Computed values

CeFe6Ga6 in Immm by DFT-r2SCAN => calculated electronic band gap 0.00 eV
barium zinc niobate (Ba₃ZnNb₂O₉) in P3̄m1, #164, (011̄2) surface plane by DFT-r2SCAN => surface energy σ 0.90 J/m²
In₈Te₃Se₁₆S in I4/m, #87 by r²SCAN+rVV10 => E_f -0.45 eV atom⁻¹
La6UO12 in R-3 by DFT-r2SCAN => equilibrium crystal shape (ECS) elongation 1, particle flatness (Wulff model) 1.23, area fraction of the dominant facet family in the Wulff shape 50 %, mean surface energy of the equilibrium morphology 0.844 J/m², formation energy at a particle size of 5 nm -3.612 eV atom⁻¹, Wulff shape sphericity Ψ 0.88
V₂RuPt in I4/mmm, #139 by DFT-r2SCAN => G-modulus 106 GPa, Young's modulus E 277 GPa
Ba₄Nb₂O₉ in P321, #150 by DFT-HSE06 => calculated electronic band gap 5.21 eV
Nd₂Mn₃CuGe₄ in P4̄m2, #115 by DFT-r2SCAN => E_f -0.60 eV atom⁻¹
Cd4SeS3 in P-43m by r²SCAN+rVV10 => E_f -0.77 eV atom⁻¹
Sr₅Ta₄O₁₅ in P3̄c1, #165 by DFT-r2SCAN => G-modulus 73 GPa, Young's modulus E 186 GPa
(1 3 1) MnPd₅ surface in Cmmm, #65 by DFT-r2SCAN => electron work function 4.92 eV
(2 1 0) FeSi-type PdGa surface by DFT-r2SCAN (remark: on (210), next to Pd) => kinetic barrier to dissociation of surface-bound H₂S with the r2SCAN meta-GGA 0.50 eV, r2SCAN saddle-point energy for H₂S dissociation -0.027 eV, final-state energy for H₂S dissociation onto adjacent sites (r2SCAN) -0.71 eV
Ca₃Ir₄Si₄ in I4̄3m, #217 by DFT-r2SCAN => E_f -0.97 eV atom⁻¹